- In2WN4 in Fd-3m, no spin: DFT-r2SCAN calculated lowest direct bandgap 2.44 eV